Calculated properties

Within r2SCAN+rVV10, SrCaAuSb (F-43m) is found to have an isochoric specific heat at 298 K of 0.219 J/(g K).
Within r2SCAN+U, wurtzite manganous oxide is found to have an isochoric specific heat at 298 K of 0.578 J/(g K).